Computed values

At the r²SCAN+rVV10 level, Ge2SbS3 (P2_1/m, monoclinic) (at a temperature of 300 K) (remark: metallic, and in good metals electrons carry most of the heat; the lattice part leaves out scattering by electrons, so may be too high) shows a lattice thermal conductivity (a) of 0.69 W/(m K), a lattice thermal conductivity (b) of 5.3 W/(m K) and a lattice thermal conductivity (c) of 0.82 W/(m K).

According to r2SCAN meta-GGA, LaScS3 (Pnma) (at 600 K) has a lattice thermal conductivity of 1.3 W/(m K), an isotopically pure lattice thermal conductivity of 1.4 W/(m K), a lattice thermal conductivity in 100 nm grains of 1.2 W/(m K), a lattice thermal diffusivity of 0.76 mm²/s, an isochoric heat capacity of 1.77 MJ/(m³ K) and a heat capacity weighted anharmonic linewidth percent of frequency of 4.8.

According to r2SCAN meta-GGA, NiAlCr4S8 (F-43m, cubic) (at a temperature of 300 K) has a lattice thermal conductivity of 14 W/(m K), an isotopically pure lattice thermal conductivity of 14 W/(m K), a lattice thermal conductivity in 100 nm grains of 6.5 W/(m K), a lattice thermal diffusivity of 6.6 mm²/s, an isochoric heat capacity of 2.08 MJ/(m³ K) and a heat capacity weighted anharmonic linewidth percent of frequency of 0.60.

At the r2SCAN meta-GGA level, Mg2HfO4 (C2/m) (at 600 K) shows a lattice thermal conductivity (a) of 4.5 W/(m K), a lattice thermal conductivity (b) of 8.0 W/(m K) and a lattice thermal conductivity (c) of 5.5 W/(m K).

According to r²SCAN+rVV10, BiCdSe2Br (Pnma, orthorhombic) (at a temperature of 300 K) has a lattice thermal conductivity of 0.78 W/(m K), an isotopically pure lattice thermal conductivity of 0.79 W/(m K), a lattice thermal conductivity in 100 nm grains of 0.67 W/(m K), a lattice thermal diffusivity of 0.53 mm²/s, an isochoric heat capacity of 1.49 MJ/(m³ K) and a heat capacity weighted anharmonic linewidth percent of frequency of 5.3.

At the r2SCAN meta-GGA level, α-Mg2V2O7 (P2_1/c, monoclinic) (at a temperature of 300 K) shows a lattice thermal conductivity of 6.9 W/(m K), an isotopically pure lattice thermal conductivity of 6.9 W/(m K), a lattice thermal conductivity in 100 nm grains of 4.4 W/(m K), a lattice thermal diffusivity of 2.7 mm²/s, an isochoric heat capacity of 2.53 MJ/(m³ K) and a heat capacity weighted anharmonic linewidth percent of frequency of 1.4.

At the r²SCAN+rVV10 level, Cs3LaY2S6 (C2/m, monoclinic) (at a temperature of 600 K) shows a lattice thermal conductivity (a) of 1.5 W/(m K), a lattice thermal conductivity (b) of 1.4 W/(m K) and a lattice thermal conductivity (c) of 1.1 W/(m K).

According to r2SCAN meta-GGA, CaCr2Se4 (P2/m) (at 600 K) has a lattice thermal conductivity (a) of 3.5 W/(m K), a lattice thermal conductivity (b) of 4.5 W/(m K) and a lattice thermal conductivity (c) of 2.2 W/(m K).

At the r²SCAN+rVV10 level, PbZrO3 (R-3, rhombohedral) (at a temperature of 300 K) shows a lattice thermal conductivity of 5.1 W/(m K), an isotopically pure lattice thermal conductivity of 5.1 W/(m K), a lattice thermal conductivity in 100 nm grains of 3.3 W/(m K), a lattice thermal diffusivity of 2.4 mm²/s, an isochoric heat capacity of 2.07 MJ/(m³ K) and a heat capacity weighted anharmonic linewidth percent of frequency of 2.4. As measured, PbZrO3 (Pbam) has a thermal conductivity of 0.0136 W/(cm K) (ceramic, 345.2 K, 74.5% dense, measured in vacuum).

According to r2SCAN meta-GGA, Co2Si-type Ni2Ge (at a temperature of 600 K) (remark: metallic, and in good metals electrons carry most of the heat; by r2SCAN, their part is 33 W/(m K) at 300 K; the lattice part leaves out scattering by electrons, so may be too high) has a lattice thermal conductivity (a) of 1.2 W/(m K), a lattice thermal conductivity (b) of 1.6 W/(m K) and a lattice thermal conductivity (c) of 1.5 W/(m K).

According to r2SCAN meta-GGA, half-Heusler ZrIrAs (at a temperature of 300 K) has a lattice thermal conductivity of 12 W/(m K), an isotopically pure lattice thermal conductivity of 13 W/(m K), a lattice thermal conductivity in 100 nm grains of 7.2 W/(m K), a lattice thermal diffusivity of 6.1 mm²/s, an isochoric heat capacity of 2.04 MJ/(m³ K) and a heat capacity weighted anharmonic linewidth percent of frequency of 0.57.

According to r²SCAN+U, CoAsO4 (I4_1md, tetragonal) (at a temperature of 300 K) has a lattice thermal conductivity of 38 W/(m K), an isotopically pure lattice thermal conductivity of 38 W/(m K), a lattice thermal conductivity in 100 nm grains of 20 W/(m K), a lattice thermal diffusivity of 12 mm²/s, an isochoric heat capacity of 3.05 MJ/(m³ K) and a heat capacity weighted anharmonic linewidth percent of frequency of 0.60.

According to r2SCAN meta-GGA, Ca3Pd4Ge4 (Immm, orthorhombic) (at a temperature of 300 K) (remark: metallic, and in good metals electrons carry most of the heat; the lattice part leaves out scattering by electrons, so may be too high) has a lattice thermal conductivity (a) of 1.4 W/(m K), a lattice thermal conductivity (b) of 2.2 W/(m K) and a lattice thermal conductivity (c) of 1.8 W/(m K).

According to r2SCAN meta-GGA, Ba4AgAuO6 (Cmcm, orthorhombic) (at a temperature of 600 K) has a lattice thermal conductivity (a) of 1.7 W/(m K), a lattice thermal conductivity (b) of 1.4 W/(m K) and a lattice thermal conductivity (c) of 1.3 W/(m K).

At the r2SCAN meta-GGA level, CaTaAsO6 (P-31c) (at 600 K) shows a lattice thermal conductivity (a) of 3.5 W/(m K), a lattice thermal conductivity (b) of 3.5 W/(m K) and a lattice thermal conductivity (c) of 1.8 W/(m K).

According to r²SCAN+rVV10, ordered Cd0.25Zn0.75Se (Amm2, orthorhombic) (at a temperature of 300 K) has a lattice thermal conductivity (a) of 7.4 W/(m K), a lattice thermal conductivity (b) of 6.6 W/(m K) and a lattice thermal conductivity (c) of 6.4 W/(m K).

According to r2SCAN meta-GGA, MgZnSeS (P3m1, trigonal) (at a temperature of 300 K) has a lattice thermal conductivity (a) of 13 W/(m K), a lattice thermal conductivity (b) of 13 W/(m K) and a lattice thermal conductivity (c) of 13 W/(m K).

At the r2SCAN meta-GGA level, Mg4B6O12Se (I-43m) (at 300 K) shows a lattice thermal conductivity of 14 W/(m K), an isotopically pure lattice thermal conductivity of 14 W/(m K), a lattice thermal conductivity in 100 nm grains of 7.4 W/(m K), a lattice thermal diffusivity of 5.9 mm²/s, an isochoric heat capacity of 2.32 MJ/(m³ K) and a heat capacity weighted anharmonic linewidth percent of frequency of 1.0.

At the r²SCAN+rVV10 level, Ba4TeSeS2 (P2/m) (at 600 K) shows a lattice thermal conductivity (a) of 1.6 W/(m K), a lattice thermal conductivity (b) of 1.6 W/(m K) and a lattice thermal conductivity (c) of 1.6 W/(m K).

At the r²SCAN+rVV10 level, ZnInAlSe4 (I-4, tetragonal) (at a temperature of 300 K) shows a lattice thermal conductivity of 6.5 W/(m K), an isotopically pure lattice thermal conductivity of 6.7 W/(m K), a lattice thermal conductivity in 100 nm grains of 3.3 W/(m K), a lattice thermal diffusivity of 4.3 mm²/s, an isochoric heat capacity of 1.52 MJ/(m³ K) and a heat capacity weighted anharmonic linewidth percent of frequency of 0.90.

According to r2SCAN meta-GGA, Sc2SiS (R-3m) (at 300 K) (remark: metallic, and in good metals electrons carry most of the heat; the lattice part leaves out scattering by electrons, so may be too high) has a lattice thermal conductivity (a) of 15 W/(m K), a lattice thermal conductivity (b) of 15 W/(m K) and a lattice thermal conductivity (c) of 16 W/(m K).

At the r2SCAN meta-GGA level, BaGd2ZnO5 (Pnma, orthorhombic) (at a temperature of 300 K) shows a lattice thermal conductivity of 2.9 W/(m K), an isotopically pure lattice thermal conductivity of 2.9 W/(m K), a lattice thermal conductivity in 100 nm grains of 2.2 W/(m K), a lattice thermal diffusivity of 1.2 mm²/s, an isochoric heat capacity of 2.48 MJ/(m³ K) and a heat capacity weighted anharmonic linewidth percent of frequency of 3.4.

At the r²SCAN+rVV10 level, MgHg2CdS4 (I-42m, tetragonal) (at a temperature of 300 K) shows a lattice thermal conductivity of 0.91 W/(m K), an isotopically pure lattice thermal conductivity of 0.92 W/(m K), a lattice thermal conductivity in 100 nm grains of 0.78 W/(m K), a lattice thermal diffusivity of 0.59 mm²/s, an isochoric heat capacity of 1.55 MJ/(m³ K) and a heat capacity weighted anharmonic linewidth percent of frequency of 3.9.

At the r²SCAN+rVV10 level, IrAsS4 (C2/m, monoclinic) (at a temperature of 600 K) shows a lattice thermal conductivity (a) of 4.0 W/(m K), a lattice thermal conductivity (b) of 17 W/(m K) and a lattice thermal conductivity (c) of 15 W/(m K).

According to r2SCAN meta-GGA, BaSrMg2F8 (I-4, tetragonal) (at a temperature of 300 K) has a lattice thermal conductivity of 1.4 W/(m K), an isotopically pure lattice thermal conductivity of 1.4 W/(m K), a lattice thermal conductivity in 100 nm grains of 1.3 W/(m K), a lattice thermal diffusivity of 0.60 mm²/s, an isochoric heat capacity of 2.35 MJ/(m³ K) and a heat capacity weighted anharmonic linewidth percent of frequency of 6.8.

According to r²SCAN+U, CuMn2CrO6 (P1, triclinic) (at a temperature of 300 K) has a lattice thermal conductivity (a) of 13 W/(m K), a lattice thermal conductivity (b) of 13 W/(m K) and a lattice thermal conductivity (c) of 13 W/(m K).

According to r²SCAN+U, MgNiGeO4 (Imma) (at 300 K) has a lattice thermal conductivity (a) of 32 W/(m K), a lattice thermal conductivity (b) of 34 W/(m K) and a lattice thermal conductivity (c) of 32 W/(m K).

At the r2SCAN meta-GGA level, MnB4 (Pnnm, orthorhombic) (at a temperature of 600 K) (remark: metallic, and in good metals electrons carry most of the heat; by PBEsol, their part is 20 W/(m K) at 300 K; the lattice part leaves out scattering by electrons, so may be too high) shows a lattice thermal conductivity (a) of 23 W/(m K), a lattice thermal conductivity (b) of 32 W/(m K) and a lattice thermal conductivity (c) of 26 W/(m K).

According to r2SCAN meta-GGA, YScS3 (Pnma, orthorhombic) (at a temperature of 600 K) has a lattice thermal conductivity (a) of 1.4 W/(m K), a lattice thermal conductivity (b) of 1.3 W/(m K) and a lattice thermal conductivity (c) of 1.1 W/(m K).

According to r2SCAN meta-GGA, Au3P11 (Cm, monoclinic) (at a temperature of 300 K) has a lattice thermal conductivity of 0.74 W/(m K), an isotopically pure lattice thermal conductivity of 0.74 W/(m K), a lattice thermal conductivity in 100 nm grains of 0.68 W/(m K), a lattice thermal diffusivity of 0.41 mm²/s, an isochoric heat capacity of 1.80 MJ/(m³ K) and a heat capacity weighted anharmonic linewidth percent of frequency of 3.9.

At the r2SCAN meta-GGA level, Mg4TiN4 (P-1, triclinic) (at a temperature of 600 K) shows a lattice thermal conductivity of 6.3 W/(m K), an isotopically pure lattice thermal conductivity of 6.4 W/(m K), a lattice thermal conductivity in 100 nm grains of 5.0 W/(m K), a lattice thermal diffusivity of 2.0 mm²/s, an isochoric heat capacity of 3.20 MJ/(m³ K) and a heat capacity weighted anharmonic linewidth percent of frequency of 2.7.

At the r²SCAN+rVV10 level, EuIBr (Pnma, orthorhombic) (at a temperature of 600 K) shows a lattice thermal conductivity (a) of 0.48 W/(m K), a lattice thermal conductivity (b) of 0.46 W/(m K) and a lattice thermal conductivity (c) of 0.45 W/(m K).